Computed values

compound & case & theory & remark & log10 of the prefactor of the reaction from the adsorbed state in s⁻¹ (250 °C) & log10 of the rate constant of the reaction from the adsorbed state in s⁻¹ (250 °C) \\
\hline
methylated a-SiO$_2$ (SiOCH model) with 2.8 Si-CH$_3$ and 1.4 OH per nm² & reaction O-H* + SiH(NMe2)3 → O-SiH(NMe2)2* + HNMe2 (SiH(NMe2)3 = tris(dimethylamino)silane) at a full inhibitor layer of (dimethylamino)trimethylsilane (bound by SiMe3(NMe2) + H* → SiC3H9* + C2H7N; 0.7 per nm²), in-plane cell area 1.45 nm², pressure of the gas 10 Pa & transition-state theory on r2SCAN+rVV10 & not checked against measurements; one patch of a glass that a learned potential made; the slab may have a lower form; with estimated vibrations & 11.1 & -8.5 \\